| Formula | Case | Theory | Remark | Result |
|---|---|---|---|---|
| OBO* on Ru(10-15) | - | RPBE//rev-vdW-DF2 | the same calculation in rev-vdW-DF2 missed its lab check | formation energy (against H2O(g), BH3(g) and H2(g)) -2.65 eV |
| V_O–2H complex in amorphous InGaZnO4 (quench rate 270 K/ps) | mean over sites, Fermi level at the conduction band minimum, against ½O2 and ½H2 | HSE06 (relaxed in HSE06) | a learned potential made the glass; not checked against measurements | formation energy (charge +2) 2.66 eV; formation energy (charge 0) 3.62 eV |
| Mo((CH3)3CN)2(CH3NCH2)(N(CH3)2) adsorbed on Mo(321) | - | RPBE//rev-vdW-DF2 | the same calculation in rev-vdW-DF2 missed its lab check; some starts fell apart, so it may be short-lived | formation energy (against Mo(s), CH4(g), NH3(g) and H2(g)) 11.87 eV |
| Rh(CH3C(O)CHC(CH2)O)(CO)2 on Rh(211) | - | rev-vdW-DF2 | this method missed its lab check | formation energy (against Rh(s), CH4(g), H2O(g) and H2(g)) 5.89 eV |